Computed values

We ran r2SCAN+rVV10 with HSE06 band edges on P6/mmm YSi2(11-20) on Fd-3m La2Zr2O7(110) (remark: this method failed a lab check: a barrier's change between two metals on one substrate) and found that its electron barrier is 1.69 eV and its hole barrier is 3.86 eV.

We ran r2SCAN+rVV10 with HSE06 band edges on a Ti5Al2C3 (0001) [R-3m]/TcP3 (100) [Pnma] stack (remark: this method failed a lab check: a barrier's change between two metals on one substrate) and found that its electron barrier is 0.39 eV and its hole barrier is 0.56 eV.

When P2/c GdTaO4(001) on P-1 HfZrO4(001) [baddeleyite (001)] is calculated with r2SCAN+rVV10 with HSE06 band edges (remark: 4f levels left out), the valence offset (film less substrate) is -0.25 eV and the conduction offset (film less substrate) is -0.02 eV.

When Ni (001)/Li-terminated LiAlO2 (101) is calculated with r2SCAN+rVV10 with HSE06 band edges, the electron barrier is 2.53 eV.

When Pd (100) [Fm-3m] deposited on BaSrTi2O6 (110) [I4mm] [perovskite (100)] is calculated with r2SCAN+rVV10, the shortest distance across is 2.14 Å and the interface dipole is 0.59 eV.

We ran r2SCAN+rVV10 on YN (100) [Fm-3m] deposited on KBiS2 (11-20) [R-3m] and found that its work of separation is 0.58 J/m², its shortest distance across is 2.32 Å and its interface dipole is -0.18 eV.

We ran r2SCAN+rVV10 on AgInS2 (101) [I-42d] covered by ZnSnP2 (101) [I-42d], fit 2 (remark: this method missed its lab check) and found that its valence offset (film less substrate) is 0.40 eV and its conduction offset (film less substrate) is 0.89 eV.

We ran r2SCAN on a largely disordered La3Hf/ZrO2 gate stack, with 2 O/nm² at the interface (remark: a learned potential made the glass; this method failed its lab check) and found that its effective work function is 3.320 eV.